Compound, Space group, Case, Functional, Remark, Result
ScAl₂N₃, Cm, -, PET-OMAD-S (machine-learned potential), -, ΔEf -1.5 eV/atom
ZnO2, Pa-3, "Sc substituting for Zn, 1 in 16", r2SCAN, -, "lattice constant a 4.891 Å; ⟨dNN⟩ (dopant site, 6-fold coordination) 2.117 Å; ΔV/V (per-atom volumes) 1.119 %"
Y₄InS₃, I4/mmm, -, r2SCAN+D3(BJ), -, mean atomic volume 23 Å^3/atom
BaCaMnTe₃, Cmcm, -, r2SCAN, not the ground state, lattice constant a 4.594 Å; b 15.19 Å; c-axis length 11.81 Å
Rb₃GaF₆, P-1, "Co at the Ga position (CoGa), 1 out of 4", r2SCAN+rVV10, -, M_tot per cell 4 μ_B; maximum local spin moment 3.205 μ_B
MgPd₅Ag₄ (110) surface, P4/mmm, 8.9 Å thick film, HISS, doubtful: it includes the strain energy of another functional's geometry, surface energy γ 1.1 J/m2
Hf4Fe, I4/m, "(100) surface, 11.5 Å film", PBEsol, -, electron work function 3.7 eV
Ca₂CdSb₂ (100) surface, Cmc2₁, 9.2 Å thick film, r2SCAN, -, surface energy γ 0.8 J/m2
beta-GaSe, P63/mmc, "Ru substituting for Ga, 1 in 16", r2SCAN+D3(BJ), -, "lattice constant a 3.762 Å; c-axis length 15.96 Å; ⟨dNN⟩ (dopant site, 4-fold coordination) 2.392 Å; ΔV/V (per-atom volumes) -0.605 %"
Y₃Sb₂Te, -, "(10-10)-cut slab, t_film ≈ 11 Å, surface ∥ parent {211}_cubic, outermost Y → Lu", HISS, -, calculated bandgap energy 0.0 eV
Mg₂MnO₃, C2/m, -, GAM, -, maximum local spin moment 4.502 μ_B
filled skutterudite BaPt₄Ge₁₂, -, "Pd at the Pt position (PdPt), 1 out of 8", PET-MAD-S 1.6 (machine-learned potential), -, substitutional energy 0.6 eV
Ga2AlBAs4, Cm, "(010) surface, 9.6 Å film", PBEsol, -, electron affinity (EA) 4.5 eV
La₃CuAl₃Si₂, P31m, "neutral interstitial Cu (Cuᵢ), 27-atom simulation cell", r2SCAN, -, electronic density of states near the Fermi level (within about 0.4 eV) 0.381 states/eV per atom
Ga₃P₂As, C222, -, SCAN+rVV10, -, calculated width of the largest electronic gap close to EF 1.564 eV; calculated ε(lowest unoccupied) − ε(highest occupied) 1.564 eV
Bi2Ti2O7, C2/m, -, r2SCAN, -, ΔEf -2.4 eV/atom